Calculations on an O atom (bonded to 2 In and 2 Zn; 3.68 Å from the defect) at an O vacancy holding one H (charge -1; as H on metal; the missing O was bonded to 3 In and 1 Zn; nearest metals Zn at 1.5 Å, Zn at 1.7 Å, Zn at 1.8 Å, Zn at 2.4 Å and Zn at 3.2 Å) in amorphous InGaZnO4 with HSE06 on r2SCAN geometries (remark: such values missed their lab check; a learned potential made the glass; metals trap two of the electrons, and in HSE06 such forms are almost never as stable as charge +1; includes a lasting rearrangement of the glass) yield a ¹⁷O C_Q of 2.93 MHz.